r2SCAN-D4//ωB97X-D3(BJ) gives the gas-phase electron-impact dissociative ionization CHCl₂I + e⁻ → Cl⁺ + CHClI + 2e⁻ a thermodynamic threshold energy at 0 K of 15.99 eV.
CCSD(T)//ωB97X-D3(BJ) predicts that the gas-phase electron-impact dissociative ionization AsHF₂ + e⁻ → F⁺ + AsHF + 2e⁻ (remark: not checked against measurements) has a thermodynamic threshold energy at 0 K of 21.98 eV.
CCSD(T)//ωB97X-D3(BJ) predicts that the gas-phase dissociative electron attachment e⁻ + SiHBrI → SiHI + Br⁻ (remark: not checked against measurements) has a thermodynamic threshold energy at 0 K of -0.70 eV.
ωB97M-V//ωB97X-D3(BJ) predicts that the gas-phase dissociative ionization e⁻ + RhCp(CO)(OH2) → Rh(CO)(OH2)⁺ + Cp + 2 e⁻ (remark: not checked against measurements; a ground state's spin is unsure) has a thermodynamic threshold energy at 0 K of 9.71 eV.
PBE0-D3(BJ)//ωB97X-D3(BJ) gives the gas-phase dissociative electron attachment e⁻ + CF3COMe → CF3C(O)CH2 + H⁻ (parent molecule: 1,1,1-trifluoroacetone) (remark: not checked against measurements) a thermodynamic threshold energy at 0 K of 3.33 eV.
r2SCAN-D4//ωB97X-D3(BJ) gives the gas-phase ion-pair formation e⁻ + Zr(O)H2 → Zr(O)H⁺ + H⁻ + e⁻ (remark: not checked against measurements) a thermodynamic threshold energy at 0 K of 9.25 eV.
ωB97M-V//ωB97X-D3(BJ) predicts that the gas-phase dissociative electron attachment e⁻ + YMe3 → YMe2 + CH3⁻ (remark: not checked against measurements) has a thermodynamic threshold energy at 0 K of 2.83 eV.
B2GP-PLYP-D3(BJ)//ωB97X-D3(BJ) gives the gas-phase dissociative ionization e⁻ + Ta(OMe) → Ta + OCH3⁺ (rearranged) + 2 e⁻ (remark: not checked against measurements; includes a large, rough spin-orbit shift; spin-contaminated; an atom's spin-orbit lowering may be too small) a thermodynamic threshold energy at 0 K of 11.53 eV.